Computed values

We ran PBEsol on monoclinic Ba2SrPbTe4 in P2/m (remark: without LO-TO splitting) and found that its highest zone-center phonon frequency is 129 cm-1.

When rhombohedral AuAgSn4 in R-3m is calculated with PBEsol, the volume is 24.8 Å³/atom.

When TiReSe4 in P2/m (on the lattice of TiMnSe4) is calculated with rev-vdW-DF2, the mean distance to the nearest neighbour is 2.550 Å and the mean distance from the Re site to its 6 nearest neighbours is 2.550 Å.

When orthorhombic Li2PdS2 in Cmc2_1 is calculated with HSE06, the calculated smallest direct gap is 2.477 eV.

When orthorhombic LaPdZn in Pnma (+1% uniaxial strain along [001]) is calculated with HSE06, the volume is 22.0 Å³/atom.

When Ca2ScAgTe4 in P2/m is calculated with r2SCAN0, the calculated smallest direct gap is 2.184 eV.

When NbCo3Si4 in R3 is calculated with HISS, the calculated band gap is 0.00 eV.

We ran PBEsol on rhombohedral PbMoF6 in R-3m and found that its volume is 13.7 Å³/atom.

We ran rVV10 on monoclinic C10H8N2 in P2_1/c (+1% uniaxial strain along [001]) and found that its energy relative to the unstrained cell is 0.018 meV/atom and its uniaxial stress, positive in tension is 0.087 GPa.

When tetragonal Co4AgAl5 in P4/mmm is calculated with PBEsol, the formation energy is -0.52 eV/atom.

When trigonal ordered Na0.5Li0.5ScS2 in P3m1 is calculated with HSE06, the volume is 19.2 Å³/atom.

When cubic SrMoF6 in Fm-3m is calculated with PBEsol, the formation energy is -3.00 eV/atom.